Computed values

We ran DFT-r2SCAN on the orthorhombic Al2MnWO8(100) surface (Cmmm) (9.3 Å film) and found that its surface energy is 2.26 J/m².
We ran r2SCAN+rVV10 on triclinic La2W2O9 (P-1) and found that its calculated widest gap near the Fermi level is 3.595 eV and its calculated gap between filled and empty levels is 3.595 eV.
When the monoclinic KAuS3(001) surface (C2/c) (3.4 Å film) is calculated with HISS, the calculated smallest direct gap is 3.717 eV.
When the monoclinic HgSbTeI(010) surface (Cm) (8.5 Å film) is calculated with PET-OMat-S (machine-learned potential), the surface energy is 0.19 J/m².
We ran r2SCAN+SOC on Si-site Zn (Zn_Si) in orthorhombic NiSi (Pmmn) (1 in 16) (remark: doubtful: it includes the strain energy of another functional's geometry) and found that its substitution energy is 0.19 eV.
When S-site Te (Te_S) (site 2 of 4) in rhombohedral HgZn2S3 (R3) (1 in 24) is calculated with PET-OMAD-S (machine-learned potential), the substitution energy is 0.78 eV.
We ran DFT-r2SCAN on S-site P (P_S) (site 1 of 2) in tetragonal Y4CS3 (I4/mmm) (1 in 12) and found that its lattice constant a is 5.456 Å, its lattice constant c is 10.90 Å, its mean distance from the doped site to its 6 nearest neighbours is 2.783 Å and its change in volume per atom is 0.505 %.
When monoclinic Mo2Sb3 (C2/m) is calculated with SCAN, the density of states within about 0.4 eV of the Fermi level is 0.461 states/eV per atom.